Computed values

PBEsol predicts that the (0001) trigonal V₄Cr₂Mn₃ surface [P3̄m1, No. 164] (14.9-Å-thick slab) has a computed band gap Eg of 0.00 eV.
LDA gives HfTa4C5 [I4/m] a density of states N(E) averaged over approximately EF ± 0.2 eV of 0.293 states/eV per atom.
PBEsol predicts that the (001) surface of Mo6Ag [Fmmm] (15.8 Å film) has a density of states N(E) averaged over approximately EF ± 0.2 eV of 0.736 states/eV per atom.
PBEsol gives hexagonal MgPd₃Au₃ [P6₃/m, No. 176] (remark: without LO-TO splitting) a highest optical phonon frequency at Γ of 260 cm-1.